Computed values

| Formula | Symmetry | System | Functional | Remark | Result |
|---|---|---|---|---|---|
| H interstitial defect in a low-density amorphous InGaZnO4 network (5.24 g cm⁻³) | - | structure 7, 168 atoms per cell | DD-PBE0 + transition-state theory with r²SCAN prefactors | a learned potential made the glass; the activation energy is too high, to judge by measurements | activation energy of the defect's diffusivity (charge +1, 100 to 400 °C) 1.26 eV; log10 of the diffusivity's Arrhenius prefactor in cm²/s (charge +1, 100 to 400 °C) -1.0 |
| amorphous SiO2 surface bearing 1.4 free OH groups per square nanometer | - | etch step (*O)3SiF + HF(g) → (*O)2SiF2 + *OH (HF breaking the Si-O back bond), attack on the 1.66 Å bond of the Si with pre-reaction bonds to F (1.58 Å) and O (1.62, 1.64, 1.66 Å), in a cell of 1.45 nm² | rev-vdW-DF2//r²SCAN+rVV10 | not checked against measurements; one patch of a glass that a learned potential made; one site of one small amorphous model; the surface is metastable, as it has a lower form | adsorption energy before reaction (negative if bound) -0.41 eV; reaction energy (from the separated reactants to the product) -1.62 eV; reaction energy (from the separated reactants to the product, at the best site found) -1.69 eV |
| TiI4(ad) + Al(N(CH3)2)2(ad) → TiI3(ad) + Al(N(CH3)2)2I(ad) on Al3Ti(110) (Al-terminated) | - | - | harmonic transition-state theory on optB88-vdW//rev-vdW-DF2 | the same calculation in rev-vdW-DF2 missed its lab check on barriers; the saddle is only one stage's, and another may be higher; DFT didn't follow the whole path | log10 of the forward rate constant in s⁻¹ (200 °C, per site at unit coverages) 10.3; log10 of the forward rate constant in s⁻¹ (300 °C, per site at unit coverages) 10.6; log10 of the forward rate constant in s⁻¹ (400 °C, per site at unit coverages) 10.8; log10 of the backward rate constant in s⁻¹ (300 °C, per site at unit coverages) 8.6 |
| tungsten (W) | Im-3m, cubic | Te_W at the unstable stacking fault along the 1/2[11-1] slip path on (112) | PBEsol on r²SCAN geometries | not checked against measurements | segregation energy (on the site nearest the fault plane, negative if bound) -1.567 eV |
| germanium (Ge) | Fd-3m, cubic | Cu interstitial at the (111) ISF, net charge +1 e | HSE06 on r²SCAN geometries (VASP) | not checked against measurements | segregation energy (on the lowest site in the fault, negative if bound) -0.117 eV |
| bare Si0.5Ge0.5(100)-p(2×2) with asymmetric dimers | - | recoil ejection of Ge from the surface, kick along the outward normal to the Ge atom, which has 1 Ge-Ge and 2 Ge-Si bonds to the surface and lies 0.01 Å below the highest atom, 1.22 nm² cell at 0 K | r²SCAN+rVV10 on r²SCAN geometries | not checked against measurements | frozen-atom removal energy (to take neutral Ge far away with every atom frozen) 5.79 eV |
| SiF2N(CH3)2 adsorbed on Si-terminated tetragonal MoSi2(112) | - | - | rev-vdW-DF2 | - | net Bader charge on the adsorbate -0.46 e; work function change on adsorption (one adsorbate per 1.24 nm²) -0.46 eV; highest harmonic wavenumber of the adsorbate 3042 cm-1 |
| Ru(C2H4)* → Ru* + C2H4* on the Ru(10-15) surface | - | - | harmonic transition-state theory on rev-vdW-DF2 | this method missed its lab check on barriers; no saddle was found on the path | log10 of the forward rate constant in s⁻¹ (200 °C) 10.9; log10 of the forward rate constant in s⁻¹ (300 °C) 11.4; log10 of the forward rate constant in s⁻¹ (400 °C) 11.7; log10 of the backward rate constant in s⁻¹ (300 °C, per site at unit coverages) 11.0 |
| hydroxylated monoclinic HfO2 (-111) facet with 2.3 terminal OH and 2.3 μ-OH groups per nm² | - | surface Hf atom (bonded to 6 O, and to Cl of the adsorbate; 1.8 Å below the adsorbate-free surface's top heavy atom; one of 2 alike) beside intact adsorbed SiCl4, surface concentration Γ = 0.76 nm⁻² | r²SCAN+rVV10 | at best metastable, as a reacted form is lower | shortest bond length Hf-O 2.04 Å; longest bond length Hf-O 2.26 Å; bond length Hf-Cl (to the adsorbate) 2.70 Å |
| metathesis reaction MoOCl4 + SiH(CH3)3 → MoH(O)Cl3 + SiCl(CH3)3 in the gas phase | - | - | ωB97X-D3(BJ) | - | Mo-Cl distance (reacting bond in the first reactant) 2.27 Å; Mo-Cl Mayer bond order (reacting bond in the first reactant) 1.09; Hirshfeld charge on the Mo in the first reactant 0.82 e; Si-H distance (reacting bond in the second reactant) 1.49 Å; Si-H Mayer bond order (reacting bond in the second reactant) 0.94; Hirshfeld charge on the Si in the second reactant 0.36 e |
| isolated neutral C–Cl atom pair | - | state: lowest found, energy reference: free atoms | scalar-relativistic r²SCAN | not checked against measurements | interaction energy (0.8 Å apart) 67.86 eV; interaction energy (0.9 Å apart) 37.70 eV; interaction energy (1 Å apart) 19.37 eV; interaction energy (1.1 Å apart) 8.543 eV; interaction energy (1.2 Å apart) 2.282 eV; interaction energy (1.3 Å apart) -1.236 eV |
| Si(111) surface with each outermost Si atom capped by one H atom | - | C atom (in C5H9O2; bonded to H and 2 C) of reacted acetylacetone (enol) (turned into C5H9O2 (with H from the slab, on Si)), surface concentration Γ = 0.87 nm⁻² | HSE06 ΔSCF on r²SCAN+rVV10 geometries | not checked against measurements; other products may be lower | core-level C 1s binding-energy shift (relative to C bonded to H and 2 C in gaseous Hacac) -1.61 eV |
| beta-silicon nitride | - | H–C complex (H_i–C_Si), charge +1, atom: C with 3 N at 1.37 to 1.41 Å, part of the defect | PBEsol ΔSCF on r²SCAN geometries | such values missed their lab check; less sure, as charge may have moved towards the hole | core-level C 1s binding-energy shift (relative to C on Si's site at charge 0) -0.17 eV |
| cyclo[CH(SiH3)CHCHCHCH] adsorbed on Si-terminated PtSi(011) (axes b < a < c) | - | - | rev-vdW-DF2 | this method missed its lab check on binding energies | harmonic free energy of adsorption at 10 Pa (200 °C) -0.59 eV; harmonic free energy of adsorption at 10 Pa (300 °C) -0.30 eV; harmonic free energy of adsorption at 10 Pa (400 °C) -0.01 eV |
| CHCN* → CH* + CN* on Mo(110) | - | - | harmonic transition-state theory on optB88-vdW//rev-vdW-DF2 | the same calculation in rev-vdW-DF2 missed its lab check on barriers | log10 of the forward rate constant in s⁻¹ (200 °C) 9.0; log10 of the forward rate constant in s⁻¹ (300 °C) 9.8; log10 of the forward rate constant in s⁻¹ (400 °C) 10.3; log10 of the backward rate constant in s⁻¹ (300 °C, per site at unit coverages) 0.7 |
| gas-phase dissociation MoOCl(OtBu) → MoCl(OtBu) + O | - | - | ωB97M-V//ωB97X-D3(BJ) | not checked against measurements | bond dissociation energy at 0 K 6.63 eV |
| HZO (HfZrO4) | Pc, monoclinic | N interstitial defect, polar orthorhombic phase, Hf and Zr in alternate (001) planes, charge -1, at a 3-fold site of O, C1 symmetry, atom: the defect's N, with 1 O, 2 Zr and 1 Hf as neighbours | r²SCAN | - | single-atom (Einstein) wavenumber (stiffest axis, with all other atoms held) 714 cm-1; single-atom (Einstein) wavenumber (middle axis, with all other atoms held) 625 cm-1; single-atom (Einstein) wavenumber (softest axis, with all other atoms held) 484 cm-1 |
| O-terminated TiN(111) (1 ML of O on the sites of the next N layer, with H on one third of the O atoms) | - | C atom (in C4HF5, which has no bond to the surface; bonded to H and 2 C) of reacted hexafluorobutadiene (split into C4HF5 (with H from the slab, with no bond to the surface) and HF (with H from the slab, with no bond to the surface)), surface concentration Γ = 1.08 nm⁻² | RPBE ΔSCF on r²SCAN+rVV10 geometries | not checked against measurements; an idealized termination; other products may be lower; a charge-transfer final state, so the main line may lie higher | core-level C 1s binding-energy shift (relative to C bonded to 2 C and F in gaseous C4F6, after adding the adsorbate-free surface's work function) -5.61 eV |
| FeCl(CO)4 → Fe(CO)4 + Cl (gas phase) | - | - | B2GP-PLYP-D3(BJ)//ωB97X-D3(BJ) | not checked against measurements; a ground state's spin is unsure; spin-contaminated | bond dissociation energy at 0 K 3.14 eV |
| complexation equilibrium [Cu(H2O)4]⁺ + C7H5O2⁻ ⇄ [Cu(C7H5O2)(H2O)2] + 2 H2O in water | - | ligand, in any protonation state: benzoate | r²SCAN-D4/SMD//B3LYP-D4 with no outer waters | the same calculation in ωB97M-V/SMD missed its lab check; the method's mean absolute error on like measurements is 8.8 log units | log10 of the binding constant at 25 °C 8.4 |
| 4H-SiC | P63mc | B on C's site next to F on C's site, 4H polytype, charge +1, spin 1/2, on the quasi-cubic site of C and the quasi-cubic site of C, about C1 symmetry, nucleus: Si with 2 C at 1.83 to 1.84 Å and 1 B at 1.87 Å, 3.42 Å from the atom with the most spin | DD-PBE0 on HSE06 geometries | this charge is never the stable one; the isotropic part lacks core polarization | isotropic ²⁹Si hyperfine coupling a -33.5 MHz; axial ²⁹Si hyperfine coupling b (A∥ = a + 2b) -17.5 MHz |
| amorphous Al2O3 with 7.2 OH/nm² | - | reaction GeH4 → GeH3* + H* (with the H going to the surface's O), 1.11 nm² surface unit cell | rev-vdW-DF2//r²SCAN+rVV10 | not checked against measurements; one patch of a glass that a learned potential made; the slab has a lower form | reaction energy (from the separated reactants to the adsorbed products, with the surface annealed) 0.17 eV |
| t-phase ZrO2 (P42/nmc) with 6.25% Gd (cation-site basis) and 1.56% compensating O vacancies (O-site basis) | - | +3% biaxial strain relative to the polar phase's (001) plane, lowest-energy orientation for this phase, one Zr30Gd2O63 SQS cell | r²SCAN+rVV10 | this method missed its lab check; the tetragonal cell is distorted, and is tetragonal only on average | mean static permittivity (at fixed strain) 30.5; static permittivity normal to the film (at fixed strain, with its fourfold axis in the film's plane) 30.3; lowest principal static permittivity (at fixed strain) 18.6; middle principal static permittivity (at fixed strain) 29.8; highest principal static permittivity (at fixed strain) 42.9 |
| isolated neutral Ni–Xe atom pair | - | lowest state found, impact parameter b = 0, vs. Ecm | scalar-relativistic PBE0 | not checked against measurements | distance of closest approach (at 1000 eV) 0.633 Å; distance of closest approach (at 3000 eV) 0.4543 Å |
| amorphous In-Ga-Zn-O (In:Ga:Zn = 3:1:1) | - | O atom (bonded to 1 In, 1 Ga and 1 Zn; 3.30 Å from the defect) at an O vacancy (charge 0; the missing O was bonded to 2 In and 2 Zn; nearest metals In at 1.7 Å, Zn at 2.1 Å, In at 2.2 Å, Zn at 2.6 Å and Ga at 3.2 Å) | r²SCAN | not checked against measurements; a learned potential made the glass; with the core hole its sign may differ | initial-state O 1s binding-energy shift (relative to its element's mean in the defect-free film) -0.06 eV; initial-state O 1s binding-energy shift (relative to the same atom without the defect) 0.14 eV |
| wurtzite AlN | P63mc | C on N's site next to Si on Al's site, in its lowest form at each charge | r²SCAN | the pair may not be bound; one charge would lose its carrier to a band; not checked against measurements | transition level above valence band (+2/+1) -0.37 eV; pressure coefficient of the transition level's height above the valence band (+2/+1) -10 meV/GPa; pressure coefficient of the transition level's depth below the conduction band (+2/+1) 52 meV/GPa |
| gas-phase EI fragmentation pathway TiCl3(OH) + e⁻ → TiCl2(OH) + Cl⁺ + 2e⁻ | - | - | r²SCAN-D4//ωB97X-D3(BJ) | not checked against measurements | thermochemical threshold energy at 0 K 17.26 eV |
| amorphous indium-zinc oxide (1:5 In:Zn) | - | O atom (bonded to 4 Zn; 2.64 Å from the defect) at an O vacancy (charge 0; the missing O was bonded to 1 In and 3 Zn; nearest metals Zn at 1.7 Å, Zn at 1.8 Å, Zn at 2.1 Å, In at 2.2 Å and Zn at 2.9 Å) | r²SCAN | such values missed their lab check; a learned potential made the glass; it may ionize in a larger cell | quadrupole coupling C_Q of ¹⁷O 2.83 MHz; field-gradient asymmetry η 0.49 |
| gas-phase reaction WBr5 → WBr4 + Br | - | - | RPBE//PBE0-D3(BJ) | not checked against measurements; spin-orbit coupling is treated only roughly | reaction enthalpy at 298 K 185.7 kJ/mol |
| the reaction AlFI* → AlI* + F* on Al-terminated γ-TiAl(110) | - | - | r²SCAN+rVV10//rev-vdW-DF2 | this method puts whole depositions too far uphill; the slab's lower magnetic state isn't used | reaction energy (each species adsorbed separately) 0.40 eV |
| w-ZnO:Be with Be at 25% of cation sites | - | (0001) growth plane, +2% biaxial strain, disorder represented by a single quasi-random Zn36Be12O48 supercell | r²SCAN+rVV10 | not checked against measurements | static permittivity perpendicular to c (at fixed strain) 9.20; static permittivity along c (at fixed strain) 10.06 |
| aqueous conversion of [Co(H2O2)(O2)(H2O)4]⁺ (octahedral, quintet, ligand bound by 1 O and 1 OH, protonated at O and coordinated O) to [Co(HO2)2(H2O)4]⁺ (octahedral, singlet, ligand bound by 2 O, protonated at O ×2) | - | balanced by liquid water; ligand, in any protonation state: peroxide | PBE0-D3(BJ)/SMD//B3LYP-D4 with no outer waters | not checked against measurements; a ligand is largely a radical, so the oxidation state is only formal | standard Gibbs energy change at 25 °C 85.0 kJ/mol |